Simulation summary

Al5GaN6 (P3m1, trigonal), uniaxially strained by -1% along [0001]; PBEsol; wavenumber of the lowest-lying optical phonon at the Brillouin zone centre (negative if imaginary): 95.96 1/cm; average lattice thermal conductivity at 300 K: 132.2 W m⁻¹ K⁻¹; κ_lat ⊥ c at 300 K: 169.0 W m⁻¹ K⁻¹; mean phonon thermal conductivity κph at 300 K, excluding phonon-isotope scattering: 136.3 W m⁻¹ K⁻¹
Zn3Cd3S2Te4 (Cm, monoclinic), +1% isotropic strain within the (001) plane; Stillinger-Weber (force field); wavenumber of the lowest-lying optical phonon at the Brillouin zone centre (negative if imaginary): 51.58 1/cm